First-principles data

Compound; Symmetry; Functional; Remark; Result
Li₅NBr₂; Immm; r2SCAN; -; energy separation ΔE to the next valence band 0.00 eV
La₃YTe₆; R3̄; r2SCAN+rVV10; -; calculated smallest direct gap including spin–orbit coupling (SOC) 1.16 eV
Ca2Ag3Sn4; Fmmm; r2SCAN; -; "imaginary part of the interband dielectric function at 0.5 eV 119; imaginary part of the interband dielectric function at 0.75 eV 67; imaginary part of the interband dielectric function at 1 eV 48; imaginary part of the interband dielectric function at 1.25 eV 38; imaginary part of the interband dielectric function at 1.5 eV 33; imaginary part of the interband dielectric function at 2 eV 19"
YScZn2; P4/mmm; r2SCAN; -; "ε1 at 633 nm 2.6; imaginary dielectric function ε2(633 nm) 18"
Sr₂MnIr₃Ge₄; P4̄m2; r2SCAN; -; largest sphere-integrated spin magnetic moment 3.61 μB
NdPt2Si2; P4/nmm; r2SCAN; metallic, and in good metals electrons carry most of the heat; "B/G 2.89; speed of longitudinal sound waves 4.62 km/s; shear sound velocity 2.25 km/s; Debye sound velocity vD 2.52 km/s; Debye characteristic temperature 288 K; minimal lattice thermal conductivity (k_min) 0.74 W/m·K"
Cu₃MgNi₄O₁₂; Im3̄; r2SCAN+U; -; highest nuclear quadrupole resonance frequency of oxygen 2.74 MHz
Mg₄Pt₂In₅; P2/m; r2SCAN; -; "Fermi-level DOS projected onto Pt 5d orbitals (per eV per Pt atom) 0.20; Fermi-level DOS projected onto In 5s orbitals (per eV per In atom) 0.081; Fermi-level DOS projected onto In 5p orbitals (per eV per In atom) 0.42"